[r2SCAN] a-Ga-Zn-O (cation ratio Ga:Zn = 1:1), O atom (bonded to 1 Ga and 2 Zn; 2.69 Å from the defect) at an O vacancy (charge +2; the missing O was bonded to 2 Ga and 1 Zn; nearest metals Ga at 1.6 Å, Ga at 2.0 Å, Zn at 2.0 Å, Zn at 3.0 Å and Zn at 3.4 Å) (remark: such values missed their lab check; a learned potential made the glass; includes a lasting rearrangement of the glass): quadrupole coupling C_Q of ¹⁷O = 5.09 MHz, field-gradient asymmetry η = 0.58
[RPBE//rev-vdW-DF2] acac* on Al-terminated NiAl(100), 1.49 nm² cell, acac: acetylacetonate (remark: not checked against measurements; at best metastable in rev-vdW-DF2; a forced packing, past saturation): mean formation energy per adsorbate (4.7 per nm², against CH4(g), H2O(g) and H2(g)) = 6.19 eV
[HSE06] rutile stannic oxide in No. 136, defect pair of Al on the Sn site and Zn on the Sn site (Al_Sn–Zn_Sn), charge -2, spin 1/2, about Cs symmetry, nucleus: O with 1 Al at 1.96 Å and 2 Sn at 2.05 to 2.06 Å, 2.69 Å from the atom with the most spin, mean of 2 alike: isotropic ¹⁷O hyperfine coupling a = -3.39 MHz, axial ¹⁷O hyperfine coupling b (A∥ = a + 2b) = -3.99 MHz, quadrupole coupling eQVzz/h of ¹⁷O = 5.81 MHz, field-gradient asymmetry η = 0.40, net spin on the atom (in its Voronoi cell) = 0.020 electrons, net s spin on the atom (in its PAW sphere) = 0.001 electrons
[rev-vdW-DF2] GaAs(110), with one OH on each top Ga and one H on each top As, band of the umbrella of CH3 bonded to Si (3 modes per cell) at the reacting site after the step O-H* + SiMe3(NMe2) → O-SiMe3* + HNMe2, 1.4 nm² cell (remark: the product may have lower forms): harmonic wavenumber (intensity-weighted mean) = 1225 cm-1